{"formula": "Zr2Co2Sn", "sg": "Cmmm", "xc": "DFT (PBEsol)", "bulk elastic modulus [GPa]": 133}
{"formula": "A15 Ta₃Pt", "xc": "HSE06 hybrid DFT", "bulk elastic modulus [GPa]": 244}